Calculated properties

Al₃NP₂ [No. 44], at 20 GPa by DFT (PBEsol) (remark: without LO-TO splitting) -> highest zone-center phonon 780 cm-1
BaAuO₂ [No. 12] by DFT (LDA) -> formation energy -1.7 eV/atom
NaYO₂ (sodium yttrium oxide) [No. 194], +1% uniaxial strain along [11-20] by DFT (PBEsol) -> static dielectric constant 15
TiSnTe [No. 129] by rSCAN -> calculated band gap 0.0 eV
CuInSb [P3m1] by SevenNet-l3i5 (machine-learned potential) -> elastic constant C11 44.83 GPa, elastic constant C12 31.85 GPa, elastic constant C13 34.86 GPa, elastic constant C33 62.29 GPa, elastic constant C44 -5.92 GPa
Se [P3121], +2.25% shear strain between [11-20] and [0001] by r²SCAN+D3(BJ) -> energy relative to the unstrained cell 0.938 meV/atom, shear stress 0.491 GPa
Cu₃ScIn₂O₆ [No. 12] by hybrid DFT (HSE06) -> calculated band gap 2.4 eV
KAu3S2 [P-3m1] by SevenNet-0 (machine-learned potential) -> shear modulus (Hill average) 2.06 GPa, Young's modulus (Hill average) 5.81 GPa, elastic constant C11 11.51 GPa, elastic constant C12 10.02 GPa, elastic constant C13 9.14 GPa, elastic constant C33 20.88 GPa